Simulation summary

crystal & space group & system & functional & remark & ΔE relative to the CsCl-type structure [meV per atom] \\
\hline
B2 VRu & Pm-3m & started as P4/mmm & MS2 & doubtful: it includes the strain energy of another functional's geometry & -0.010 \\
NiAl & P213 & - & SevenNet-0 (machine-learned potential) & - & 25.79 \\
TaCu & P4/mmm & - & AM05 & doubtful: it includes the strain energy of another functional's geometry & -73.07 \\
MnCo & P4/mmm & - & WC & not the ground state; doubtful: it includes the strain energy of another functional's geometry & 20.10 \\
VNi & I4_1/amd & - & MS-B86bl & doubtful: it includes the strain energy of another functional's geometry & -59.41 \\
PdCu & Pnma & - & MEAM (force field) & - & 2.56 \\
PdIn & C2/m & - & WC & doubtful: it includes the strain energy of another functional's geometry & -0.080 \\